formula	case	method	remark	result
wurtzite gallium nitride	complex formed by O replacing N and a Ga monovacancy, net spin moment: 2 μB for charge 0, 1 μB for charge -1	r2SCAN + one-dimensional multiphonon theory with HSE06 coupling	the spin is unsure; other routes probably dominate; such values missed their lab check badly, and real capture can be far faster	direct multiphonon capture cross-section at 300 K (hole capture at charge -1) 2.5e-16 cm²
cubic boron arsenide	antisite As on the B sublattice, net spin moment: 1 μB for charge +1, 0 μB for charge 0	HSE06 + one-dimensional multiphonon theory	from an extrapolated curve; other routes probably dominate; such values missed their lab check badly, and real capture can be far faster	direct multiphonon capture cross-section at 300 K (electron capture at charge +1) 2.2e-22 cm²; direct multiphonon capture cross-section at 150 K (electron capture at charge +1) 2.4e-23 cm²; direct multiphonon capture cross-section at 450 K (electron capture at charge +1) 1.7e-21 cm²; direct multiphonon capture coefficient at 300 K (electron capture at charge +1) 4.3e-15 cm³/s; activation energy of the capture cross-section near 300 K (electron capture at charge +1) 0.12 eV